Calculated properties

transition-state theory on HSE06-D3(BJ)//r2SCAN+rVV10 run on otherwise uncovered Si(001)-2×1 surface, one Ge atom buried just below the reacting site, reaction SiH3* → SiH2* + H* (decomposition of an adsorbed fragment; the group's H moves to a surface Si atom that is three or more bonds from its site, and its Si atom bonds to a surface Si atom that is bonded to its site) at the two atoms of one dimer (Si-SiH3 and Si-H), 2.36 nm² cell (remark: r2SCAN+rVV10 missed its lab check on barriers; a bare dimer is flat rather than buckled in some state; a spin crossing wasn't calculated; a structure isn't fully relaxed; its electronic state is in doubt) finished: log₁₀ of the first-order rate constant for barrier crossing at 400 °C, in s⁻¹ = 4.6, log₁₀ of the first-order rate constant for barrier crossing at 600 °C, in s⁻¹ = 6.4, log₁₀ of the first-order rate constant for barrier crossing at 800 °C, in s⁻¹ = 7.5, log₁₀ of the first-order rate constant for barrier crossing at 1000 °C, in s⁻¹ = 8.3
transition-state theory on r2SCAN+rVV10 run on otherwise H-covered Si(110), reaction AsH2* + H* → AsH* + H2(g) (elimination from an adsorbed fragment; the group's H leaves with the other site's H) at two bonded surface atoms (Si-AsH2 and Si-H), 1.25 nm² cell (remark: not checked against measurements; a spin crossing wasn't calculated) finished: base-10 logarithm of the rate constant in s⁻¹ for crossing the activation barrier at 400 °C = -1.1, base-10 logarithm of the rate constant in s⁻¹ for crossing the activation barrier at 600 °C = 2.4, base-10 logarithm of the rate constant in s⁻¹ for crossing the activation barrier at 800 °C = 4.6, base-10 logarithm of the rate constant in s⁻¹ for crossing the activation barrier at 1000 °C = 6.1
transition-state theory on ωB97M-V//r2SCAN+rVV10 run on β-Si3N4(0001) terminated with 6.0 NH2 and 6.0 NH groups per nm², reaction Hf-N-H* + TaCl5 → Hf-N-TaCl4* + HCl (next cycle's ligand exchange; following N-H* + HfCl4 → N-HfCl3* + HCl and then N-HfCl3* + NH3 → N-HfCl2(NH2)* + HCl and then N-HfCl2(NH2)* + NH3 → N-HfCl(NH2)2* + HCl and then N-HfCl(NH2)2* + NH3 → N-Hf(NH2)3* + HCl; the grafted Hf is bonded to one N and two NH2 of the surface), 1.50 nm² cell (remark: r2SCAN+rVV10 missed its lab check on barriers; a higher saddle may lie on the way; other bonds change too; the products lie above the transition state) finished: common logarithm of the rate constant in s⁻¹ for the adsorbed reactant to cross the barrier at 100 °C = 5.7, common logarithm of the rate constant in s⁻¹ for the adsorbed reactant to cross the barrier at 200 °C = 7.5, common logarithm of the rate constant in s⁻¹ for the adsorbed reactant to cross the barrier at 300 °C = 8.6, common logarithm of the rate constant in s⁻¹ for the adsorbed reactant to cross the barrier at 400 °C = 9.5
transition-state theory on ωB97M-V//r2SCAN+rVV10 with a CCSD(T) cluster correction run on OH-covered a-SiO2 with 4.1 OH nm⁻², reaction O-H* + SiH2I2 → O-SiH2I* + HI (first ligand exchange), 1.45 nm² cell (remark: r2SCAN+rVV10 missed its lab check on barriers; one patch of a glass that a learned potential made) finished: common logarithm of the rate constant in s⁻¹ for the adsorbed reactant to cross the barrier at 300 °C = 2.6, common logarithm of the rate constant in s⁻¹ for the adsorbed reactant to cross the barrier at 400 °C = 3.9
transition-state theory on HSE06-D3(BJ)//r2SCAN+rVV10 run on otherwise hydrogen-covered (0001) face of 4H-SiC with bilayer steps, reaction Cl* + H* → HCl(g) (recombinative desorption) at an atom of a step's edge and the lower terrace's nearest (C-Cl and Si-H), 2.62 nm² cell (remark: r2SCAN+rVV10 missed its lab check on barriers) finished: log₁₀ of the first-order rate constant for barrier crossing at 1100 °C, in s⁻¹ = 4.5, log₁₀ of the first-order rate constant for barrier crossing at 1350 °C, in s⁻¹ = 6.0, log₁₀ of the first-order rate constant for barrier crossing at 1600 °C, in s⁻¹ = 7.1